monoclinic Ta2Ti3 in C2/m, monoclinic by BEEF-vdW -> density of states within about 0.2 eV of the Fermi energy 1.916 states/eV per atom
tetragonal tungsten digermanide in I4/mmm, tetragonal by PBEsol -> density of states within about 0.2 eV of the Fermi energy 0.283 states/eV per atom, average v_F 4.623 10⁵ m/s
Ca2Ag2GaSn3 in Cm, at 0.5 GPa by SOGGA -> density of states within about 0.2 eV of the Fermi energy 0.376 states/eV per atom
rhombohedral Mg4PdAu2 in R-3m, rhombohedral by LDA -> density of states within about 0.2 eV of the Fermi energy 0.322 states/eV per atom
Au2In2Bi in P-3m1, on the lattice of Au2In2Sb by PBEsol (remark: doubtful: the k-mesh, or the interpolation on it, may be too coarse) -> density of states within about 0.2 eV of the Fermi energy 0.383 states/eV per atom
trigonal Co2Al3 in P-3m1, trigonal, +2% biaxial strain in the (11-20) plane by PBEsol -> density of states within about 0.2 eV of the Fermi energy 0.813 states/eV per atom, strain energy per atom 9.171 meV/atom, avg. in-plane stress (+ = tension) 5.312 GPa
orthorhombic VFeCoAg in Pmmm, orthorhombic by PBEsol (remark: doubtful) -> density of states within about 0.2 eV of the Fermi energy 0.860 states/eV per atom, average v_F 1.966 10⁵ m/s, near-E_F spin polarization -86.15 %, highest spin magnetic moment among all atomic sites 1.750 μB, MCA energy (positive for easy-axis anisotropy) -0.008 meV/atom, K_u -0.100 MJ/m³
orthorhombic Zr3PbC in Cmcm, orthorhombic, -1.6% biaxial strain in the (010) plane by r2SCAN -> density of states within about 0.2 eV of the Fermi energy 0.440 states/eV per atom, strain energy per atom 5.265 meV/atom, avg. in-plane stress (+ = tension) -2.668 GPa